Computed values

[r2SCAN+rVV10] In3AlAs4 in P-43m, Nb incorporated on the Al sublattice (Nb_{Al}), alloy with an ordered atomic arrangement: Bader charge of the Nb atom in charge state +2 = 1.48 e, Bader charge of the Nb atom in charge state +1 = 1.39 e, Bader charge of the Nb atom in charge state 0 = 1.25 e